DFT results

Crystal & Functional & Remark & E$_{TS}$ − E$_{min}$, with min the local minimum just before the transition state [eV] & Reverse barrier from the local minimum just after the transition state [eV] \\
\hline
surface step HCOOH* + F* → HCOO* + HF* on the (100) face of iridium & non-spin-polarized r2SCAN+rVV10//rev-vdW-DF2 in VASP & the same calculation in rev-vdW-DF2 missed its lab check; these minima needn't be the lowest & 0.058 & 0.020 \\